Simulation summary

r²SCAN+U, at the ground state's structure predicts that CaHPO4 in P1 has an estimated energy separation from the Ce³⁺ 5d state to the conduction band minimum of 1.63 eV.

r²SCAN+U, at the ground state's structure predicts that Sr2SF2 in P-3m1 has an estimated energy separation from the Ce³⁺ 5d state to the conduction band minimum of 0.83 eV.

r²SCAN+U, at the ground state's structure gives Zr7Sr2O16 in R-3, no. 148 an estimated energy separation from the Ce³⁺ 5d state to the conduction band minimum of 0.52 eV.

PBEsol, at the ground state's structure predicts that γ-Y2Si2O7 has an estimated energy separation from the Ce³⁺ 5d state to the conduction band minimum of 0.47 eV.

r²SCAN+U, at the ground state's structure gives Lu2SrO4 in Pnma, no. 62 (site: Sr) an estimated energy separation from the Ce³⁺ 5d state to the conduction band minimum of 0.84 eV.

PBEsol, at the ground state's structure gives AlLaSrO4 in P212121, no. 19 an estimated energy separation from the Ce³⁺ 5d state to the conduction band minimum of 0.11 eV.

r²SCAN+U, at the ground state's structure gives YLiI4 in P2/m, no. 10 an estimated energy separation from the Ce³⁺ 5d state to the conduction band minimum of 0.55 eV.

r²SCAN+U, at the ground state's structure gives SrAl2O4 in R-3m an estimated energy separation from the Ce³⁺ 5d state to the conduction band minimum of 1.15 eV.

PBEsol, at the ground state's structure gives Y2Si3O3N4 melilite an estimated energy separation from the Ce³⁺ 5d state to the conduction band minimum of 0.43 eV.

r²SCAN+U, at the ground state's structure gives Lu2W3O12 in Pbcn an estimated energy separation from the Ce³⁺ 5d state to the conduction band minimum of 0.40 eV.

r²SCAN+U, at the ground state's structure predicts that BaMgC2O6 in R-3c, no. 167 has an estimated energy separation from the Ce³⁺ 5d state to the conduction band minimum of 1.69 eV.

r²SCAN+U, at the ground state's structure gives ZnBa2Si2O7 in C2/c, no. 15 an estimated energy separation from the Ce³⁺ 5d state to the conduction band minimum of 0.84 eV.

r²SCAN+U, at the ground state's structure predicts that GdO2H2Cl in P21/m, no. 11 has an estimated energy separation from the Ce³⁺ 5d state to the conduction band minimum of 0.28 eV.

PBEsol, at the ground state's structure gives LaCsP2S6 in P21/c, no. 14 an estimated energy separation from the Ce³⁺ 5d state to the conduction band minimum of 0.45 eV.

r²SCAN+U, at the ground state's structure gives La3Ba2Si3O12F in P63/m, no. 176 an estimated energy separation from the Ce³⁺ 5d state to the conduction band minimum of 0.92 eV.

PBEsol, at the ground state's structure predicts that AlCa2O3Br in P4/nmm, no. 129 has an estimated energy separation from the Ce³⁺ 5d state to the conduction band minimum of 1.09 eV.

r²SCAN+U, at the ground state's structure predicts that BaLa3Sc4O12H in Pm, no. 6 has an estimated energy separation from the Ce³⁺ 5d state to the conduction band minimum of 0.27 eV.

r²SCAN+U, at the ground state's structure predicts that AlSrF5 in P21/c, no. 14 has an estimated energy separation from the Ce³⁺ 5d state to the conduction band minimum of 2.41 eV.

r²SCAN+U, at the ground state's structure gives NaYPO4F in C2/m, no. 12 an estimated energy separation from the Ce³⁺ 5d state to the conduction band minimum of 1.06 eV.

r²SCAN+U, at the ground state's structure predicts that Lu(SeO3)F in P21/c has an estimated energy separation from the Ce³⁺ 5d state to the conduction band minimum of 0.29 eV.

PBEsol, at the ground state's structure gives La2SF4 in P-3m1, no. 164 an estimated energy separation from the Ce³⁺ 5d state to the conduction band minimum of 0.52 eV.

r²SCAN+U, at the ground state's structure gives YGd3O6 in R-3, no. 148 an estimated energy separation from the Ce³⁺ 5d state to the conduction band minimum of -0.11 eV.

r²SCAN+U, at the ground state's structure gives Sr2La2O5 in Cc an estimated energy separation from the Ce³⁺ 5d state to the conduction band minimum of 0.67 eV.

r²SCAN+U, at the ground state's structure gives K2NiF4-type Ca2SiO4 an estimated energy separation from the Ce³⁺ 5d state to the conduction band minimum of 0.54 eV.